First-principles data

When a Mg2Sc2Co(001) slab [#139] (film 10.0 angstroms in thickness) is calculated with GGA-PBEsol, the work function φ is 3.38 eV.
We ran GGA-PBEsol on a B5PAs2Sb2(010) slab [#44] (film 5.2 angstroms in thickness) and found that its work function φ is 5.19 eV.
When a Fe5Ge(11-20) slab [#164] (film 4.0 angstroms in thickness) is calculated with GGA-PBEsol, the work function φ is 4.83 eV.
We ran GGA-PBEsol on a Zr2Pt2GaSb(110) slab [#122] (film 6.6 angstroms in thickness) and found that its work function φ is 4.06 eV.
We ran GAM on the (11-20) surface of Ru5Ni3 [P-6m2] (6.6 Å film) and found that its work function φ is 4.34 eV.
We ran r²SCAN on an Au6CuIn2(110) slab [#136] (film 12.5 angstroms in thickness) and found that its work function φ is 4.71 eV.
We ran r²SCAN on an AuCu5Sn6(11-20) slab [#148] (film 3.6 angstroms in thickness) and found that its work function φ is 4.43 eV.
When a Ca2Pd3(100) slab [#127] (film 3.5 angstroms in thickness) is calculated with HSE, the work function φ is 2.98 eV.
When a (100) film of Ba2TaAs3 (thickness: approx. 13 Å, indexing: ordered cell, substitution: Sb for outermost As) is calculated with GGA-PBEsol, the work function φ is 2.73 eV.
When a Ba2TaO4(001) slab [#139] (film 6.6 angstroms in thickness) is calculated with MGGAC (remark: doubtful), the work function φ is 2.68 eV.
When a Ta2NbP3(10-10) slab [#155] (film 9.9 angstroms in thickness) is calculated with GGA-PBEsol, the work function φ is 4.17 eV.
When a sheet of CoPtSe4 [#10] (thickness of 3 layers) is calculated with GGA-PBEsol, the work function φ is 5.42 eV.